When Pd5 Ti3 in P4/mmm (+2.4% uniaxial strain along [100]) is calculated with SOGGA, the density of states within about 0.2 eV of the Fermi energy is 0.690 states/eV per atom, the E_strained − E_unstrained is 1.004 meV/atom and the stress along the uniaxial loading direction (positive for tension) is 0.503 GPa.
When beta-oxygen (O) is calculated with r2SCAN+D3(BJ) (remark: doubtful), the lattice parameter a is 3.354 Å and the c-axis lattice parameter is 11.23 Å. When it is measured, a = 3.307, c = 11.256 Å (β, rhombohedral, 28 K, hexagonal axes).